P on O's site in alpha-quartz GeO2 in P3121 was studied in DD-RSH-CAM, where its shortest P–Ge separation, defect charge 0 equals 2.22 Å, its P displacement from the ideal lattice site, charge state 0 equals 0.75 Å, its shortest P–Ge separation, defect charge -1 equals 2.17 Å and its P displacement from the ideal lattice site, charge state -1 equals 0.80 Å.